1. Hf0.5Zr0.5O2:Sc (12.5 cat%) in the monoclinic P21/c phase with compensating V_O on 3.12% of sites, coherent with the (111) plane of the polar phase at +2% biaxial strain, in its own most stable orientation, one SQS supercell (Hf14Zr14Sc4O62): DFT-PBEsol (remark: not checked against measurements) mean static dielectric constant at fixed strain 20.1, zero-frequency out-of-plane permittivity, strain-clamped, with long axis roughly 55° and twofold axis roughly 55° from the film normal and the normal in the obtuse monoclinic angle 21.1, mean high-frequency relative permittivity 5.18, lowest principal clamped static permittivity ε^S 17.3, median principal value of the static relative permittivity tensor, constant strain 21.4, highest principal static k value at fixed strain 21.6
2. HfO2:Mg (3.12 cat%) in the monoclinic P21/c phase with compensating V_O on 1.56% of sites, coherent with the (111) plane of the polar phase at -2% biaxial strain, in its own most stable orientation, one SQS supercell (Hf31MgO63): DFT (r2SCAN) (remark: not checked against measurements; the monoclinic phase is strongly distorted) mean static dielectric constant at fixed strain 20.3, low-frequency clamped dielectric constant normal to the film, long axis at about 55° and twofold axis at about 55° to the normal, normal within its acute angle 19.5, mean high-frequency relative permittivity 4.48, lowest principal clamped static permittivity ε^S 14.7, median principal value of the static relative permittivity tensor, constant strain 19.8, highest principal static k value at fixed strain 26.2
3. P21/c HfO2 with 6.25% of the cations replaced by Ti, coherent with the (001) plane of the polar phase at -2% biaxial strain, in its own most stable orientation, one SQS supercell (Hf30Ti2O64): DFT-PBEsol (remark: not checked against measurements) mean static dielectric constant at fixed strain 18.5, clamped static out-of-plane κ for the long axis along the film normal and the 2-fold axis in the film plane 15.5, mean high-frequency relative permittivity 5.14, lowest principal clamped static permittivity ε^S 15.1, median principal value of the static relative permittivity tensor, constant strain 19.6, highest principal static k value at fixed strain 20.8
4. perovskite cell of 4 SrTiO3 units with co-substitution of 1 Sr by La and 1 Ti by Al, most stable configuration found, fully relaxed, P1 symmetry, pseudocubic a ≤ b ≤ c, clamped single-domain values at 0 K: DFT-PBEsol (remark: the same calculation in r2SCAN+rVV10 missed its lab check; functionals disagree on whether it's polar; the cell is polar, so this may be a frozen ferroelectric's response; omits the quantum motion that keeps real SrTiO3 non-polar) mean static relative permittivity 121, static relative permittivity along the a axis 105, zero-frequency dielectric constant for E ∥ b 189, static permittivity ε_c 68.8